Calculated properties

CoNiCu2 in P3m1, Al(Ni) (next to 6 Cu and 6 Ni), 25% Al / HSE06 / density of states within about 0.4 eV of the Fermi level: 0.285 states/eV per atom / spin polarisation near the Fermi level: -18.45 % / net spin moment of the cell: 11.05 μB / largest spin moment on one atom: 2.193 μB
La4Pt3Cu in Pmm2, Pd(Pt) (site 3 of 3), 1 in 12 / HSE06 / density of states within about 0.4 eV of the Fermi level: 0.679 states/eV per atom
Ga12Al6O2N13As3 in P31m, middle pair / r2SCAN / density of states within about 0.4 eV of the Fermi level: 0.100 states/eV per atom
TiNbSe in P4/nmm, Te(Se), 1 in 8 / HSE06+D3(BJ) / density of states within about 0.4 eV of the Fermi level: 0.468 states/eV per atom
LuRhSn in P31m / HSEsol / density of states within about 0.4 eV of the Fermi level: 0.433 states/eV per atom
Zr2Ni2P3 in P-1, Pt(Ni) (site 1 of 2), 1 in 8 / r2SCAN / density of states within about 0.4 eV of the Fermi level: 0.424 states/eV per atom
CaCu8As4 in I4/m / LDA / density of states within about 0.4 eV of the Fermi level: 0.303 states/eV per atom
Mo3VSe8 in P-6m2, Ga(Mo) (site 2 of 2), 1 in 9 / LDA / density of states within about 0.4 eV of the Fermi level: 0.387 states/eV per atom / spin polarisation near the Fermi level: -5.56 % / net spin moment of the cell: 2.485 μB / largest spin moment on one atom: 1.016 μB
Au3SnSb2 in Fmmm / PBEsol / density of states within about 0.4 eV of the Fermi level: 0.423 states/eV per atom / shear modulus (Hill average): 21.79 GPa / Young's modulus (Hill average): 60.59 GPa / Poisson's ratio (Hill average): 0.391 / longitudinal speed of sound in a polycrystal: 3.225 km/s / transverse speed of sound in a polycrystal: 1.367 km/s
ordered Hf0.5Ti0.5Se1.5Te0.5 in P21/m, In(Ti), 1 in 4 / rVV10 (remark: doubtful: the average over energy may be far from the value at the Fermi level itself, and can even change the other way) / density of states within about 0.4 eV of the Fermi level: 0.304 states/eV per atom
Y4PtAl3 in Pmm2, Ga substituting for Pt, 1 in 4 / vdW-DF3-opt1 / density of states within about 0.4 eV of the Fermi level: 0.873 states/eV per atom
MgSc3Fe8 in R3m / PBEsol / density of states within about 0.4 eV of the Fermi level: 0.905 states/eV per atom / spin polarisation near the Fermi level: -2.30 % / largest spin moment on one atom: 1.607 μB
ScPdNiGa in F-43m, Hf(Sc), 1 in 8 / r2SCAN / density of states within about 0.4 eV of the Fermi level: 0.559 states/eV per atom
YRu2GeC in Cmcm / MS-PBEl / density of states within about 0.4 eV of the Fermi level: 0.592 states/eV per atom
Ca3La2 in R-3m, neutral v(La), 35-atom cell / PBEsol / density of states within about 0.4 eV of the Fermi level: 1.406 states/eV per atom
Hf2PtS2Te4 in Cm / rev-vdW-DF2 / density of states within about 0.4 eV of the Fermi level: 0.283 states/eV per atom